Calculated properties

According to ωB97M-V/SMD//B3LYP-D4, the second transition state in the aqueous cleavage of the Si-C bond of Si(OH)3-CH3 (a cluster model of a low-k organosilicate) by F⁻ (no further explicit waters, etchant at 1 mol/L, associative path; at this point: Si-C breaks and H transfer) has a Si(central)–C(leaving) Wiberg index of 0.17, an IAO-derived charge of the silicon center of 1.94 e and a leaving C atom charge (IAO) of -1.04 e.

According to ωB97M-V/SMD//B3LYP-D4, the intermediate in the aqueous cleavage of the Si-C bond of SiF3-CH2OH (a cluster model of a low-k film, as made or after a plasma) by OH⁻ (3 further explicit waters, etchant at 1 mol/L, associative path; at this point: adduct) has a Si(central)–C(leaving) Wiberg index of 0.74, an IAO-derived charge of the silicon center of 1.89 e, a leaving C atom charge (IAO) of -0.49 e and a Wiberg bond index (WBI) for the new Si-O bond of 0.70.

At the ωB97M-V/SMD//B3LYP-D4 level, the second transition state in the aqueous cleavage of the Si-C bond of SiF3-C6H5 (a cluster model of a low-k film, as made or after a plasma) by acid hydrolysis with H3O⁺ (3 further explicit waters, etchant at 1 mol/L, associative path; at this point: Si-C breaks and 2 H transfers) shows a Si(central)–C(leaving) Wiberg index of 0.58, an IAO-derived charge of the silicon center of 1.96 e and a leaving C atom charge (IAO) of -0.55 e.

According to ωB97M-V/SMD//B3LYP-D4, the first transition state in the aqueous cleavage of the Si-C bond of Si(OSiH3)2(OH)-CH3 (a cluster model of a low-k organosilicate) by OH⁻ with N(CH3)4⁺ (3 further explicit waters, etchant at 1 mol/L, its parts already together, associative path; at this point: Si-O forms) has a Si(central)–C(leaving) Wiberg index of 0.80, an IAO-derived charge of the silicon center of 1.79 e, a leaving C atom charge (IAO) of -0.91 e and a Wiberg bond order (WBO) of the forming silicon–oxygen bond of 0.17.